TASK predicts that a twofold-coordinated O with a dangling bond (bonded to two Hf) near the a-HfO$_{2}$/monolayer-MoS$_{2}$ interface (distance from interface 1 into the amorphous HfO$_{2}$: 1.2 Å) (remark: one site in one model; shallow levels aren't counted) has a charge state stable throughout the bandgap of single-layer MoS$_{2}$ of -1 e.
HISS gives a twofold-coordinated O with a dangling bond (bonded to two Al) near the a-Al$_{2}$O$_{3}$/monolayer-MoS$_{2}$ interface (distance from interface 2 into the amorphous Al$_{2}$O$_{3}$: 0.9 Å) (remark: one site in one model; shallow levels aren't counted; a metastable neutral radical may be missing) a charge state stable throughout the bandgap of single-layer MoS$_{2}$ of -1 e.